DFT results

According to HSE, a nearest-neighbor Sr(Zr)–Va(O) pair in baddeleyite (zirconium(IV) oxide) (lowest-energy structure taken separately for each charge) (remark: not checked against measurements) has a charge-state -1 relaxation volume, Fermi level pinned to the valence band edge of 7.8 Å^3 and a charge-state -1 relaxation volume, Fermi level pinned to the conduction band edge of 8.3 Å^3.

According to r²SCAN, a nearest-neighbor Be(B)–C(As) pair in cubic boron monoarsenide (F-43m) (lowest-energy structure taken separately for each charge) (remark: not checked against measurements) has a charge-state -1 relaxation volume, Fermi level pinned to the valence band edge of -10.6 Å^3, a charge-state -1 relaxation volume, Fermi level pinned to the conduction band edge of -9.4 Å^3, a strain derivative of the defect formation energy, dE_f/dε, for biaxial tension in the (001) plane, q = -1, E_F at the VBM of 143 meV/%, a minimum ∂E_form/∂ε over orientations, uniaxial tension along [110] with lateral relaxation, charge state -1, Fermi level at E_v of 63 meV/% and a maximum strain derivative of the defect formation energy over orientations, uniaxial tension along [110], charge state -1, Fermi level at the VBM of 77 meV/%.

At the HSE level, a nearest-neighbor Sb(Si)–Va(Si) pair in zinc-blende carborundum (in the lowest-lying minimum on its diffusion path) (remark: not checked against measurements) shows a charge-state +1 relaxation volume, Fermi level pinned to the valence band edge of -2.0 Å^3 and a charge-state +1 relaxation volume, Fermi level pinned to the conduction band edge of -2.4 Å^3.

According to r²SCAN, interstitial W in Si2N2O (Cmc21) (in the lowest form on its migration path) (remark: not checked against measurements) has a charge-state +2 relaxation volume, Fermi level pinned to the valence band edge of -2.5 Å^3 and a charge-state +2 relaxation volume, Fermi level pinned to the conduction band edge of 18.8 Å^3.